DFT results

crystal  symmetry  method  density [g/cm³]  energy above competing phases [meV/atom]  cohesive energy [eV/atom]  states at Fermi level [per eV per atom]
Li-Ni-Ga compound LiNiGa2  Fm-3m  DFT-PBE  6.56  -8  3.28  0.26